Simulation summary

Si-terminated C49-TiSi2(021) (axes a < c < b) under thermal ALD of TiSi2 with Ti(CH3CH(CH3)O)4 and Si2H6 pulses in that sequence, doses: 10 Pa for 2 s then 100 Pa for 10 s, with 5 s purges / a mean-field microkinetic model on rev-vdW-DF2 (worse than guessing on published processes) (remark: this model missed its lab check; growth from the precursor alone may be false; the model has no sink for the precursor's carbon, so any that stays limits growth; no growth of TiSi2, with solid SiC favoured; that may be false, as this functional puts deposition too far uphill) / net growth per cycle (GPC) of Si at 100 °C 0.00 atoms/nm² / net growth per cycle (GPC) of Ti at 100 °C 0.00 atoms/nm² / net growth per cycle (GPC) of Si at 200 °C 0.00 atoms/nm² / net growth per cycle (GPC) of Ti at 200 °C 0.00 atoms/nm² / net growth per cycle (GPC) of Si at 300 °C 0.00 atoms/nm² / net growth per cycle (GPC) of Ti at 300 °C 0.00 atoms/nm²
thermal ALD of Ti5Si3 onto the (0001) surface of Ti5Si3, Si/Ti-terminated, from Ti[CH3CH(CH3)O]4, Si2Cl6 and H2 in sequence, doses: 10 Pa for 2 s then 100 Pa for 10 s then 100 Pa for 10 s, with 5 s purges / a mean-field microkinetic model on optB88-vdW//rev-vdW-DF2 (worse than guessing on published processes) (remark: this model missed its lab check; the model has no sink for the precursor's carbon, so any that stays limits growth; some by-products' volatility is assumed; no growth of Ti5Si3; that may be false, as this functional puts deposition too far uphill) / net growth per cycle (GPC) of Si at 200 °C -0.0065 atoms/nm² / net growth per cycle (GPC) of Ti at 200 °C -0.011 atoms/nm²